Calculated properties

Compound & Symmetry & Functional & Remark & Result \\
\hline
tetragonal SrNbIr$_2$Al & No. 119 & PBEsol+SOC & - & density of states N(E) averaged over approximately E$_F$ ± 0.2 eV 0.860 states/eV per atom \\
rhombohedral MgTaI$_4$ & No. 166 & HSE06+D3(BJ) & doubtful: a missing or small moment may come from starting with too little spin, or none & density of states N(E) averaged over approximately E$_F$ ± 0.2 eV 0.289 states/eV per atom \\
TiV2S3Se3 & P3m1 & rVV10 & - & density of states N(E) averaged over approximately E$_F$ ± 0.2 eV 0.476 states/eV per atom; spin polarisation in the vicinity of the Fermi level 36.01 %; Voigt–Reuss–Hill shear modulus 24.09 GPa; VRH Young's modulus 59.64 GPa; elastic constant C$_{11}$ 104.7 GPa; elastic constant C$_{12}$ 19.63 GPa \\
trigonal TaV$_2$SiC$_4$ & No. 156 & mBEEF & - & density of states N(E) averaged over approximately E$_F$ ± 0.2 eV 0.563 states/eV per atom \\
tetragonal Mg$_4$ScAg & No. 123 & AM05 & - & density of states N(E) averaged over approximately E$_F$ ± 0.2 eV 0.710 states/eV per atom \\
tetragonal LuAg$_2$ & No. 139 & DFT (r2SCAN) & - & density of states N(E) averaged over approximately E$_F$ ± 0.2 eV 0.325 states/eV per atom; average v$_F$ 6.955 10⁵ m/s; Drude plasma energy ħω_p averaged over directions 5.025 eV; ab-plane unscreened plasma frequency 5.146 eV; Drude ħω_p (c-axis component) 4.775 eV; bulk resistivity × MFP, directional mean 16.03 10⁻¹⁶ Ω m² \\
hexagonal CuTiSn & No. 186 & r2SCAN-L & - & density of states N(E) averaged over approximately E$_F$ ± 0.2 eV 0.577 states/eV per atom \\
HfPdCuSi2 & I-4m2 & WC & - & density of states N(E) averaged over approximately E$_F$ ± 0.2 eV 0.269 states/eV per atom \\